Calculated properties

formula, space group, method, remark, ΔE_mix vs. R3m CaTlSeCl and R3m CaTlSCl [meV atom⁻¹]
Ca₃Tl₃SeS₂Cl₃, "Cm, #8", rev-vdW-DF2, doubtful: it includes the strain energy of another functional's geometry, -0.280
Ca₃Tl₃Se₂SCl₃, "Cm, #8", rev-vdW-DF2, doubtful: it includes the strain energy of another functional's geometry, -0.137